Cs₄NaSn₈TeI₃Cl₁₆ (space group #1) / HSEsol / formation enthalpy -1.25 eV per atom
Cs₄PbSi₃ (space group #218) / HSE06 / formation enthalpy -0.12 eV per atom
Pb₄Hf₃TiO₁₂ (space group #6) / HSEsol / formation enthalpy -2.59 eV per atom
BeCl2 (space group I41/acd) / r2SCAN+rVV10 / formation enthalpy -1.71 eV per atom [observed: BeCl2 (α): formation enthalpy -490.4 kJ/mol (298 K)]
CsMn₄O₈ (space group #8) / r²SCAN / formation enthalpy -2.02 eV per atom
Na4Ca2O (space group P-3m1) / r²SCAN / formation enthalpy -0.80 eV per atom
RhPdAl₂ (space group #225) / r²SCAN / formation enthalpy -0.97 eV per atom
Li₂Ba₃ZrSi₂O₈(SO₄)₂ (space group #147) / r²SCAN / formation enthalpy -2.75 eV per atom